Simulation summary

PET-OMAD-S (machine-learned potential) run on Ta6CN2 in P312, -1.2% strain applied along the [0001] axis finished: E_strain = 1.727 meV per atom, uniaxial stress σ (positive in tension) = -3.637 GPa
PBE+D3(BJ) run on LiTi3Se6 in P-3m1 finished: atomic volume = 19.4 A^3/atom
rVV10 run on SnF2Br2 in Cmmm, -2.4% (010) biaxial strain finished: E_strain = 12.28 meV per atom, mean in-plane normal stress in the tension-positive convention = -3.087 GPa
PET-OMat-S (machine-learned potential) run on anti-CdCl2-type Cs2O, -1% (0001) biaxial strain finished: E_strain = 0.552 meV per atom, mean in-plane normal stress in the tension-positive convention = -0.251 GPa
DFT (PBEsol) run on yttrium scandium indium nitride (YSc3InN5) in Cm, -1.5% biaxial (010) strain at constant perpendicular cell length finished: hole effective mass (harmonic mean over directions) = 0.583 m_e, E_strain = 8.782 meV per atom, mean in-plane normal stress in the tension-positive convention = -7.713 GPa
DFT (PBEsol) run on lithium indium tin oxide (LiInSn2O6) in Pmm2, -1.5% biaxial (001) strain at constant perpendicular cell length finished: E_strain = 6.138 meV per atom, mean in-plane normal stress in the tension-positive convention = -4.441 GPa
DFT (PBEsol) run on Hf2Zr2AuCu in C2/m, -3% biaxial strain in the (010) plane finished: N(E) within ~0.2 eV of EF = 0.576 states/eV per atom, E_strain = 21.94 meV per atom, mean in-plane normal stress in the tension-positive convention = -6.080 GPa
SevenNet-l3i5 (machine-learned potential) run on zirconium iron phosphide (ZrFeP) in P-62m finished: elastic stiffness constant C44 = 105.5 GPa, Poisson's ratio (Hill) = 0.364, polycrystalline longitudinal elastic wave velocity vl = 6.684 km s⁻¹, transverse elastic wave velocity in the polycrystal = 3.088 km s⁻¹, Debye temperature from elastic constants = 427.6 K